Computed values

compound & symmetry & system & functional & remark & result \\
\hline
Al$_{2}$O$_{6}$Se & Pnnm & conduction-band electrons & r²SCAN + spin-orbit coupling & - & highest power factor over relaxation time (300 K) 9.5 ×10¹⁰ W/(m K² s); highest power factor over relaxation time (600 K) 20 ×10¹⁰ W/(m K² s); highest power factor over relaxation time (900 K) 26 ×10¹⁰ W/(m K² s) \\
Li2ZnSnSe4 & Pc & electrons & r²SCAN + spin-orbit coupling & - & highest power factor over relaxation time (300 K) 10 ×10¹⁰ W/(m K² s); highest power factor over relaxation time (600 K) 23 ×10¹⁰ W/(m K² s); highest power factor over relaxation time (900 K) 30 ×10¹⁰ W/(m K² s) \\
MgN$_{2}$O$_{6}$ & Pa$\bar{3}$ & conduction-band electrons & HSE06 + spin-orbit coupling & The electrons are so heavy that they may hop rather than move in bands, which the calculation assumes & highest power factor over relaxation time (300 K) 5.4 ×10¹⁰ W/(m K² s); highest power factor over relaxation time (600 K) 4.1 ×10¹⁰ W/(m K² s); highest power factor over relaxation time (900 K) 3.5 ×10¹⁰ W/(m K² s) \\
CdSe$_{5}$Zn$_{4}$ & I$\bar{4}$m2 & positive charge carriers (holes) & HSE06 + spin-orbit coupling & - & highest power factor over relaxation time (300 K) 6.1 ×10¹⁰ W/(m K² s); highest power factor over relaxation time (600 K) 14 ×10¹⁰ W/(m K² s); highest power factor over relaxation time (900 K) 27 ×10¹⁰ W/(m K² s) \\
CdCsLuTe$_{3}$ & Cmcm & conduction-band electrons & HSE06 + spin-orbit coupling & - & highest power factor over relaxation time (300 K) 7.6 ×10¹⁰ W/(m K² s); highest power factor over relaxation time (600 K) 17 ×10¹⁰ W/(m K² s); highest power factor over relaxation time (900 K) 27 ×10¹⁰ W/(m K² s) \\
N$_{6}$ScY$_{5}$ & C2/m & conduction-band electrons & r²SCAN + spin-orbit coupling & The undoped crystal's own electrons and holes change the coefficient by 10 μV/K or more up to 10¹⁸ per cm³ at 600 K and up to 10¹⁹ at 900 K, and the second set's often at heavier doping and lower temperature too. Those values hang on the gap, and on giving electrons and holes the same relaxation time. r2SCAN usually makes a gap too narrow. HSE06 gives these bands a gap of 1.05 eV & highest power factor over relaxation time (300 K) 9.4 ×10¹⁰ W/(m K² s); highest power factor over relaxation time (600 K) 25 ×10¹⁰ W/(m K² s); highest power factor over relaxation time (900 K) 45 ×10¹⁰ W/(m K² s) \\
AgCdCuSiTe$_{4}$ & I$\bar{4}$ & positive charge carriers (holes) & HSE06 + spin-orbit coupling & - & highest power factor over relaxation time (with a coefficient of at least 100 microvolt per K, 600 K) 16 ×10¹⁰ W/(m K² s); highest power factor over relaxation time (with a coefficient of at least 100 microvolt per K, 900 K) 37 ×10¹⁰ W/(m K² s) \\
SrAlGeF & P4/nmm & holes & r²SCAN + spin-orbit coupling & The undoped crystal's own electrons and holes change the coefficient by 10 μV/K or more up to 10²⁰ per cm³ at 300 K, up to 10²⁰ at 600 K and up to 10²¹ at 900 K, and the second set's often at heavier doping and lower temperature too. Those values hang on the overlap, and on giving electrons and holes the same relaxation time. r2SCAN can close a real gap. HSE06 gives these bands no gap & highest power factor over relaxation time (with a coefficient of at least 100 microvolt per K, 900 K) 53 ×10¹⁰ W/(m K² s) \\
Cu$_{2}$HgSe$_{4}$Si & I$\bar{4}$2m & conduction-band electrons & HSE06 + spin-orbit coupling & - & highest power factor over relaxation time (300 K) 2.9 ×10¹⁰ W/(m K² s); highest power factor over relaxation time (600 K) 10 ×10¹⁰ W/(m K² s); highest power factor over relaxation time (900 K) 21 ×10¹⁰ W/(m K² s) \\
AsLi$_{2}$NaO$_{4}$ & Pmn2$_{1}$ & conduction-band electrons & HSE06 + spin-orbit coupling & - & highest power factor over relaxation time (300 K) 3.0 ×10¹⁰ W/(m K² s); highest power factor over relaxation time (600 K) 8.2 ×10¹⁰ W/(m K² s); highest power factor over relaxation time (900 K) 15 ×10¹⁰ W/(m K² s) \\
La3Mg2Sb3O14 & R-3m & electrons & HSE06 + spin-orbit coupling & - & highest power factor over relaxation time (300 K) 2.6 ×10¹⁰ W/(m K² s); highest power factor over relaxation time (600 K) 7.2 ×10¹⁰ W/(m K² s); highest power factor over relaxation time (900 K) 13 ×10¹⁰ W/(m K² s) \\
Ag$_{2}$In$_{2}$Se$_{3}$Te & C2 & positive charge carriers (holes) & HSE06 + spin-orbit coupling & - & highest power factor over relaxation time (300 K) 5.7 ×10¹⁰ W/(m K² s); highest power factor over relaxation time (600 K) 19 ×10¹⁰ W/(m K² s); highest power factor over relaxation time (900 K) 34 ×10¹⁰ W/(m K² s) \\
HoNaS$_{2}$ & R$\bar{3}$m & positive charge carriers (holes) & r²SCAN + spin-orbit coupling & - & highest power factor over relaxation time (300 K) 14 ×10¹⁰ W/(m K² s); highest power factor over relaxation time (600 K) 37 ×10¹⁰ W/(m K² s); highest power factor over relaxation time (900 K) 59 ×10¹⁰ W/(m K² s) \\
Mg14CdZnO16 & Pmmm & holes & r²SCAN + spin-orbit coupling & - & highest power factor over relaxation time (300 K) 7.0 ×10¹⁰ W/(m K² s); highest power factor over relaxation time (600 K) 13 ×10¹⁰ W/(m K² s); highest power factor over relaxation time (900 K) 19 ×10¹⁰ W/(m K² s) \\
Ga4SnS7 & Pc & electrons & r²SCAN + spin-orbit coupling & - & highest power factor over relaxation time (with a coefficient of at least 100 microvolt per K, 300 K) 4.4 ×10¹⁰ W/(m K² s) \\
F$_{6}$MgSn$_{2}$ & P2$_{1}$/c & positive charge carriers (holes) & r²SCAN + spin-orbit coupling & - & highest power factor over relaxation time (300 K) 17 ×10¹⁰ W/(m K² s); highest power factor over relaxation time (600 K) 22 ×10¹⁰ W/(m K² s); highest power factor over relaxation time (900 K) 20 ×10¹⁰ W/(m K² s) \\
Cd$_{2}$CuGaTe$_{4}$ & I$\bar{4}$2m & conduction-band electrons & HSE06 + spin-orbit coupling & - & highest power factor over relaxation time (with a coefficient of at least 100 microvolt per K, 300 K) 1.2 ×10¹⁰ W/(m K² s); highest power factor over relaxation time (with a coefficient of at least 100 microvolt per K, 600 K) 11 ×10¹⁰ W/(m K² s); highest power factor over relaxation time (with a coefficient of at least 100 microvolt per K, 900 K) 24 ×10¹⁰ W/(m K² s) \\
PtSe & P4$_{2}$/mmc & conduction-band electrons & r²SCAN + spin-orbit coupling & The undoped crystal's own electrons and holes change the coefficient by 10 μV/K or more up to 10¹⁸ per cm³ at 300 K, up to 10¹⁹ at 600 K and up to 10²⁰ at 900 K, and the second set's often at heavier doping and lower temperature too. Those values, of which some even have their sign reversed, hang on the gap, and on giving electrons and holes the same relaxation time. r2SCAN usually makes a gap too narrow. HSE06 gives these bands a gap of 1.07 eV & highest power factor over relaxation time (300 K) 5.7 ×10¹⁰ W/(m K² s); highest power factor over relaxation time (600 K) 20 ×10¹⁰ W/(m K² s); highest power factor over relaxation time (900 K) 41 ×10¹⁰ W/(m K² s) \\
As$_{2}$Rb$_{2}$Si & Ibam & conduction-band electrons & HSE06 + spin-orbit coupling & - & highest power factor over relaxation time (with a coefficient of at least 100 microvolt per K, 300 K) 11 ×10¹⁰ W/(m K² s) \\
Mg$_{2}$O$_{4}$Zr & C2/m & positive charge carriers (holes) & r²SCAN + spin-orbit coupling & - & highest power factor over relaxation time (with a coefficient of at least 100 microvolt per K, 300 K) 10 ×10¹⁰ W/(m K² s) \\
AsKZn & P6$_{3}$/mmc & positive charge carriers (holes) & r²SCAN + spin-orbit coupling & The undoped crystal's own electrons and holes change the coefficient by 10 μV/K or more up to 10¹⁸ per cm³ at 900 K, and the second set's often at heavier doping and lower temperature too. Those values hang on the gap, and on giving electrons and holes the same relaxation time. r2SCAN usually makes a gap too narrow. HSE06 gives these bands a gap of 1.15 eV & highest power factor over relaxation time (300 K) 9.4 ×10¹⁰ W/(m K² s); highest power factor over relaxation time (600 K) 30 ×10¹⁰ W/(m K² s); highest power factor over relaxation time (900 K) 53 ×10¹⁰ W/(m K² s) \\
As$_{4}$Hf$_{2}$Pd$_{4}$Ti & Pm & conduction-band electrons & r²SCAN + spin-orbit coupling & The undoped crystal's own electrons and holes change the coefficient by 10 μV/K or more up to 10²⁰ per cm³ at 300 K, up to 10²¹ at 600 K and up to 10²¹ at 900 K, and the second set's often at heavier doping and lower temperature too. Those values, of which some even have their sign reversed, hang on the overlap, and on giving electrons and holes the same relaxation time. r2SCAN can close a real gap. HSE06 gives these bands no gap & highest power factor over relaxation time (300 K) 3.1 ×10¹⁰ W/(m K² s); highest power factor over relaxation time (600 K) 4.8 ×10¹⁰ W/(m K² s); highest power factor over relaxation time (900 K) 2.2 ×10¹⁰ W/(m K² s) \\
BeCu$_{2}$GeTe$_{4}$ & I$\bar{4}$ & conduction-band electrons & HSE06 + spin-orbit coupling & - & highest power factor over relaxation time (300 K) 5.1 ×10¹⁰ W/(m K² s); highest power factor over relaxation time (600 K) 16 ×10¹⁰ W/(m K² s); highest power factor over relaxation time (900 K) 28 ×10¹⁰ W/(m K² s) \\
delafossite AgLuO$_{2}$ & - & conduction-band electrons & HSE06 + spin-orbit coupling & - & highest power factor over relaxation time (300 K) 3.5 ×10¹⁰ W/(m K² s); highest power factor over relaxation time (600 K) 9.5 ×10¹⁰ W/(m K² s); highest power factor over relaxation time (900 K) 17 ×10¹⁰ W/(m K² s) \\
NbO$_{4}$Y & P2/c & positive charge carriers (holes) & r²SCAN + spin-orbit coupling & - & highest power factor over relaxation time (with a coefficient of at least 100 microvolt per K, 300 K) 6.2 ×10¹⁰ W/(m K² s) \\
BaC$_{2}$ & C2/c & conduction-band electrons & HSE06 + spin-orbit coupling & - & highest power factor over relaxation time (with a coefficient of at least 100 microvolt per K, 900 K) 21 ×10¹⁰ W/(m K² s) \\
AuInSnSe3 & Cmcm & holes & r²SCAN + spin-orbit coupling & The undoped crystal's own electrons and holes change the coefficient by 10 μV/K or more up to 10¹⁹ per cm³ at 600 K and up to 10¹⁹ at 900 K, and the second set's often at heavier doping and lower temperature too. Those values hang on the gap, and on giving electrons and holes the same relaxation time. r2SCAN usually makes a gap too narrow. HSE06 gives these bands a gap of 0.63 eV & highest power factor over relaxation time (300 K) 6.0 ×10¹⁰ W/(m K² s); highest power factor over relaxation time (600 K) 13 ×10¹⁰ W/(m K² s); highest power factor over relaxation time (900 K) 19 ×10¹⁰ W/(m K² s) \\
N$_{3}$Sr$_{2}$V & Cmce & positive charge carriers (holes) & r²SCAN + spin-orbit coupling & - & highest power factor over relaxation time (300 K) 14 ×10¹⁰ W/(m K² s); highest power factor over relaxation time (600 K) 24 ×10¹⁰ W/(m K² s); highest power factor over relaxation time (900 K) 31 ×10¹⁰ W/(m K² s) \\
Ba$_{3}$O$_{6}$Sb$_{2}$ & P$\bar{1}$ & positive charge carriers (holes) & r²SCAN + spin-orbit coupling & The holes are so heavy that they may hop rather than move in bands, which the calculation assumes & highest power factor over relaxation time (300 K) 2.2 ×10¹⁰ W/(m K² s); highest power factor over relaxation time (600 K) 1.5 ×10¹⁰ W/(m K² s); highest power factor over relaxation time (900 K) 1.4 ×10¹⁰ W/(m K² s) \\
Ca$_{2}$P$_{2}$Se$_{6}$ & P2$_{1}$/c & positive charge carriers (holes) & r²SCAN + spin-orbit coupling & - & highest power factor over relaxation time (300 K) 14 ×10¹⁰ W/(m K² s); highest power factor over relaxation time (600 K) 19 ×10¹⁰ W/(m K² s); highest power factor over relaxation time (900 K) 19 ×10¹⁰ W/(m K² s) \\
zabuyelite (Li2CO3) & C2/c & electrons & r²SCAN + spin-orbit coupling & - & highest power factor over relaxation time (300 K) 8.9 ×10¹⁰ W/(m K² s); highest power factor over relaxation time (600 K) 21 ×10¹⁰ W/(m K² s); highest power factor over relaxation time (900 K) 31 ×10¹⁰ W/(m K² s) \\
Ga$_{3}$N$_{3}$OZn & P1 & positive charge carriers (holes) & HSE06 + spin-orbit coupling & - & highest power factor over relaxation time (300 K) 11 ×10¹⁰ W/(m K² s); highest power factor over relaxation time (600 K) 35 ×10¹⁰ W/(m K² s); highest power factor over relaxation time (900 K) 56 ×10¹⁰ W/(m K² s) \\